DFT results

formula	symmetry	functional	result
VCuZn2	P4/mmm	r2SCAN	mean Bader charge (V) 0.63 e; mean Bader charge (Cu) -0.17 e; mean Bader charge (Zn) -0.23 e
Ti2PdAl3 intermetallic	P63/mmc, no. 194	r2SCAN	mean Bader charge (Ti) 1.10 e; mean Bader charge (Pd) -3.33 e; mean Bader charge (Al) 0.38 e
Au3Ga2Te4	C2/c	r2SCAN+rVV10	mean Bader charge (Au) -0.30 e; mean Bader charge (Ga) 0.73 e; mean Bader charge (Te) -0.14 e
TiNiP2	Pnma	r2SCAN	mean Bader charge (Ti) 1.47 e; mean Bader charge (Ni) 0.08 e; mean Bader charge (P) -0.78 e
Cs2MnZr3O8 (cesium manganese zirconium oxide)	R3m, no. 160	r2SCAN+U	mean Bader charge (Cs) 0.87 e; mean Bader charge (Mn) 1.50 e; mean Bader charge (Zr) 2.62 e; mean Bader charge (O) -1.39 e
FrIn3I8 (francium indium iodide)	P-3m1, no. 164	r2SCAN+rVV10	mean Bader charge (Fr) 0.86 e; mean Bader charge (In) 1.01 e; mean Bader charge (I) -0.49 e
LaEuGa3O7	Cmm2	r2SCAN	mean Bader charge (La) 2.23 e; mean Bader charge (Eu) 1.68 e; mean Bader charge (Ga) 1.88 e; mean Bader charge (O) -1.36 e
La2Pd4Zn3Al intermetallic	P-4m2, no. 115	r2SCAN	mean Bader charge (La) 1.59 e; mean Bader charge (Pd) -1.18 e; mean Bader charge (Zn) 0.07 e; mean Bader charge (Al) 1.34 e